Crystal, Space group, System, Functional, Result
hexagonal MoNbS₈W₂, "P-6m2, No. 187", "antimony atom occupying a sulfur lattice site (Sb_S) (site 4 of 4), 3.12% Sb-doped", PBE+D3(BJ), density of states within about 0.4 eV of the Fermi energy 0.169 states/eV per atom
AlInO3, R3c, -, DFT-PBE, electron band mass 0.27 mₑ